First-principles data

| Crystal | Symmetry | Case | Method | Remark | Result | observed |
|---|---|---|---|---|---|---|
| ordered CdS₀.₅Te₀.₂₅Se₀.₂₅ | Pm, No. 6 | - | PBE+D2 | - | theoretical band gap 0.25 eV | - |
| ordered BiSbS₀.₅Te₂.₅ | Cm, No. 8 | (010) surface, 6.4 Å film | r²SCAN | doubtful: it includes the strain energy of another functional's geometry | surface energy 0.37 J/m2 | - |
| GeSi₅ | P3m1, No. 156 | Al replacing Ge (site 2 of 2), 1 in 6 | GFN1-xTB (tight binding) | - | theoretical gap between filled and empty levels 0.000 eV | - |
| hcp iridium | - | (0001) surface, 11.1 Å film | PBE | - | work function 5.56 eV | Ir (Fm-3m): work function 5.3 eV (polycrystal, Richardson value with fitted prefactor, thermionic emission) |
| Bi3As5 | R3m | Ge substituting for As (next to 3 Bi), 20% Ge | PBE | doubtful: differences from other cells or methods may come from unequal k-meshes, smearings or other settings | lattice constant c 11.68 Å; mean distance from the doped site to its 3 nearest neighbours 2.846 Å; change in volume per atom 1.150 % | - |
| α-germanium telluride | R3m, No. 160 | - | HSE06 | - | theoretical band gap 0.63 eV | optical gap 0.5 eV |
| CuAl₄ | Immm, No. 71 | (001) surface, 7.0 Å film | revPBE | - | work function 3.93 eV | - |
| Mg₃P₂ (magnesium phosphide) | Pn3̄m, No. 224 | (111) surface, 10.4 Å film | r²SCAN | - | ionization energy 4.29 eV | - |
| TiRuGe | P4/nmm, No. 129 | - | vdW-DF-cx | - | density of states within about 0.4 eV of the Fermi level 0.548 states/eV per atom | - |
| ordered CaMg₀.₅Cd₀.₅Si₂O₆ | C2, No. 5 | - | PW91 | - | mean electron mass 0.44 m_e | - |
| Sn2Ge2SeTe3 | Cm | - | PBE | - | shortest distance between two atoms 2.851 Å | - |
| Cs₂LiInCl₄ | P4mm, No. 99 | Se replacing Cl (next to 1 Li), 1 in 16 | PBEsol | - | substitution energy 3.46 eV | - |
| InAlSb2 | P-4m2 | - | LDA | - | volume 30.9 Å³/atom | - |
| GaSc3O6 | R3 | - | optB88-vdW | - | volume 11.4 Å³/atom | - |
| scheelite-type NaO₄I | - | (001) surface, 14.7 Å film | r²SCAN | - | ionization energy 8.70 eV | - |
| ordered W₀.₇₅Mo₀.₂₅STe | Pm, No. 6 | neutral S monovacancy (site 4 of 4), 24-atom cell | PBEsol | - | density of states within about 0.4 eV of the Fermi level 0.358 states/eV per atom | - |
| Ba4Sc2TaNbO12 | I4/mmm | - | LDA | doubtful | hole mass (harmonic mean over directions) 1.666 m_e | - |
| InGaZnO4 | R3m | Sb substituting for Zn, 1 in 4 | LDA | doubtful: it includes the strain energy of another functional's geometry | substitution energy 2.84 eV | - |
| 2H-tin disulfide | P3̄m1, No. 164 | ultrathin sheet, 4 layers | LDA | - | electron affinity 5.56 eV | SnS2 (P-3m1): electron affinity 4.24 eV |
| ordered HgSe₀.₂Te₀.₈ | Cm, No. 8 | (010) surface, 6.8 Å film | PBEsol | - | theoretical smallest direct gap 0.706 eV | - |
| Ru3Ga | P63/mmc | (0001) surface, 6.5 Å film | PBE | - | density of states within about 0.2 eV of the Fermi level 1.223 states/eV per atom; spin polarisation near the Fermi level -17.71 %; largest spin moment on one atom 0.317 μB | - |
| Al₃P₂As | Cm, No. 8 | - | PBE | - | hole mass (harmonic mean over directions) 0.378 m_e | - |
| Nb₂AlC MAX phase | P6₃/mmc, No. 194 | Ga replacing Al, 25% Ga | RPBE | - | density of states within about 0.4 eV of the Fermi level 0.391 states/eV per atom | - |
| LiYGa₄ | P6̄m2, No. 187 | (112̄0) surface, 8.7 Å film | r²SCAN | doubtful: it includes the strain energy of another functional's geometry | surface energy 1.27 J/m2 | - |